formula, space group, system, method, remark, enthalpy relative to the P31c structure [meV/atom]
beta-silicon nitride, #176, at p = 1.5 GPa, r2SCAN meta-GGA, doubtful: it includes the strain energy of another functional's geometry, -3.710